Calculated properties

Formula & Symmetry & Case & Theory & Remark & Result \\
\hline
orthorhombic RuSb & Pnma & - & LAK & not checked against measurements & areal ballistic conductance for transport normal to the (001) plane 0.538 ×10¹⁵ S/m²; areal ballistic conductance for transport normal to the (100) plane 0.529 ×10¹⁵ S/m²; areal ballistic conductance for transport normal to the (010) plane 0.679 ×10¹⁵ S/m²; areal ballistic conductance for transport normal to the (110) plane 0.672 ×10¹⁵ S/m²; areal ballistic conductance for transport normal to the (101) plane 0.505 ×10¹⁵ S/m²; areal ballistic conductance for transport normal to the (011) plane 0.688 ×10¹⁵ S/m² \\
Y6Pt13Al4 & Im-3m & r2SCAN structure & r2SCAN + SOC & - & areal ballistic conductance for transport normal to the (001) plane 0.207 ×10¹⁵ S/m²; areal ballistic conductance for transport normal to the (110) plane 0.214 ×10¹⁵ S/m²; areal ballistic conductance for transport normal to the (111) plane 0.219 ×10¹⁵ S/m² \\
orthorhombic AlLu$_2$Si$_2$ & Immm & r²SCAN geometry, a < b < c setting & LAK & - & areal ballistic conductance for transport normal to the (001) plane 0.331 ×10¹⁵ S/m²; areal ballistic conductance for transport normal to the (100) plane 0.429 ×10¹⁵ S/m²; areal ballistic conductance for transport normal to the (010) plane 0.664 ×10¹⁵ S/m²; areal ballistic conductance for transport normal to the (110) plane 0.529 ×10¹⁵ S/m²; areal ballistic conductance for transport normal to the (101) plane 0.422 ×10¹⁵ S/m²; areal ballistic conductance for transport normal to the (011) plane 0.595 ×10¹⁵ S/m² \\
half-Heusler MgPdSb & - & - & HSE06 hybrid DFT & not checked against measurements & areal ballistic conductance for transport normal to the (001) plane 0.652 ×10¹⁵ S/m²; areal ballistic conductance for transport normal to the (110) plane 0.641 ×10¹⁵ S/m²; areal ballistic conductance for transport normal to the (111) plane 0.674 ×10¹⁵ S/m²; mean ballistic G/A, averaged over all planes 0.657 ×10¹⁵ S/m² \\
tetragonal KP$_2$Rh$_2$ & I4/mmm & r2SCAN-relaxed structure & r2SCAN + SOC & - & areal ballistic conductance for transport normal to the (001) plane 0.0691 ×10¹⁵ S/m²; areal ballistic conductance for transport normal to the (100) plane 0.389 ×10¹⁵ S/m²; areal ballistic conductance for transport normal to the (110) plane 0.382 ×10¹⁵ S/m²; areal ballistic conductance for transport normal to the (101) plane 0.374 ×10¹⁵ S/m²; areal ballistic conductance for transport normal to the (111) plane 0.375 ×10¹⁵ S/m² \\
cubic In$_2$IrLi & Fm-3m & - & LAK & not checked against measurements & areal ballistic conductance for transport normal to the (001) plane 0.775 ×10¹⁵ S/m²; areal ballistic conductance for transport normal to the (110) plane 0.760 ×10¹⁵ S/m²; areal ballistic conductance for transport normal to the (111) plane 0.769 ×10¹⁵ S/m²; mean ballistic G/A, averaged over all planes 0.768 ×10¹⁵ S/m² \\
cubic BSc$_3$Sn & Pm-3m & r2SCAN-relaxed structure & LAK & - & areal ballistic conductance for transport normal to the (001) plane 0.126 ×10¹⁵ S/m²; areal ballistic conductance for transport normal to the (110) plane 0.124 ×10¹⁵ S/m²; areal ballistic conductance for transport normal to the (111) plane 0.129 ×10¹⁵ S/m² \\
TiP-type hafnium monophosphide & - & r2SCAN-relaxed structure & HSE06 hybrid DFT & - & areal ballistic conductance for transport normal to the (0001) plane 0.224 ×10¹⁵ S/m²; areal ballistic conductance for transport normal to the (10-10) plane 0.308 ×10¹⁵ S/m²; areal ballistic conductance for transport normal to the (11-20) plane 0.313 ×10¹⁵ S/m²; areal ballistic conductance for transport normal to the (10-11) plane 0.303 ×10¹⁵ S/m² \\
Cu3Au-type Ir$_3$Ta & - & r2SCAN-relaxed structure & r2SCAN meta-GGA & - & areal ballistic conductance for transport normal to the (001) plane 0.560 ×10¹⁵ S/m²; areal ballistic conductance for transport normal to the (110) plane 0.531 ×10¹⁵ S/m²; areal ballistic conductance for transport normal to the (111) plane 0.542 ×10¹⁵ S/m² \\
orthorhombic AsPd$_2$ & Cmc2$_1$ & r²SCAN meta-GGA geometry, axes labelled b, c, a from longest to shortest & LAK & - & areal ballistic conductance for transport normal to the (111) plane 0.297 ×10¹⁵ S/m² \\
Ca2MgPt2 & Immm & r2SCAN structure, axes a < b < c & LAK & - & areal ballistic conductance for transport normal to the (111) plane 0.542 ×10¹⁵ S/m² \\
orthorhombic LuPt$_2$Si & Pnma & structure relaxed with r2SCAN, axes chosen so that a > b > c & r2SCAN meta-GGA & - & areal ballistic conductance for transport normal to the (111) plane 0.341 ×10¹⁵ S/m² \\
orthorhombic BCl$_6$Sc$_4$ & Pbam & r2SCAN-relaxed structure, c < a < b & HSE06 hybrid DFT & - & areal ballistic conductance for transport normal to the (111) plane 0.207 ×10¹⁵ S/m² \\
EuGe2-type barium silicide & - & r2SCAN-relaxed structure & r2SCAN meta-GGA & - & areal ballistic conductance for transport normal to the (0001) plane 0.245 ×10¹⁵ S/m²; areal ballistic conductance for transport normal to the (10-10) plane 0.281 ×10¹⁵ S/m²; areal ballistic conductance for transport normal to the (11-20) plane 0.283 ×10¹⁵ S/m²; areal ballistic conductance for transport normal to the (10-11) plane 0.265 ×10¹⁵ S/m² \\
HfNi4As2 & P42/mnm & r2SCAN structure & DFT (PBEsol) & - & areal ballistic conductance for transport normal to the (001) plane 0.734 ×10¹⁵ S/m²; areal ballistic conductance for transport normal to the (100) plane 0.557 ×10¹⁵ S/m²; areal ballistic conductance for transport normal to the (110) plane 0.556 ×10¹⁵ S/m²; areal ballistic conductance for transport normal to the (101) plane 0.697 ×10¹⁵ S/m²; areal ballistic conductance for transport normal to the (111) plane 0.668 ×10¹⁵ S/m² \\
YZnGa & P63/mmc & r2SCAN structure & HSE06 hybrid DFT & - & areal ballistic conductance for transport normal to the (0001) plane 0.239 ×10¹⁵ S/m²; areal ballistic conductance for transport normal to the (10-10) plane 0.362 ×10¹⁵ S/m²; areal ballistic conductance for transport normal to the (11-20) plane 0.373 ×10¹⁵ S/m²; areal ballistic conductance for transport normal to the (10-11) plane 0.365 ×10¹⁵ S/m² \\